Calculations on the gas-phase reaction Hf(vinyl)(NMe2)3 → HfH(NMe2)3 + C2H2 with transition-state theory on ωB97M-V//PBE0-D3(BJ) (remark: not checked against measurements) yield a log10[k∞(200 °C)/s⁻¹] of -9.0, a log10[k∞(300 °C)/s⁻¹] of -5.1 and a log10[k∞(400 °C)/s⁻¹] of -2.3.